According to r2SCAN meta-GGA, tetragonal SrTiO3 has an enthalpy of formation of -3.47 eV atom⁻¹. Experiment gives SrTiO3 (Pm-3m) a formation enthalpy of -400.9 kcal/mol (298 K).